First-principles data

Formula & Symmetry & System & Method & Result & experiment \\
\hline
ordered Mg0.5Cd0.5S & No. 156 & - & DFT (PBE) & volume 24.6 Å³ per atom & - \\
ordered NiGe0.375Si0.625 & No. 6 & -1.5% equibiaxial strain in (001) & PET-OMat-S (machine-learned potential) & volume 12.5 Å³ per atom & - \\
FePtPdNi & No. 47 & - & DFT (PBE) & net magnetic moment 1.18 μB per atom & - \\
defect chalcopyrite ZnGa2Se4 & - & - & HSE06@PBE & calculated band gap 2.36 eV & band gap 2.2 eV (defect chalcopyrite, 298 K, approximate) \\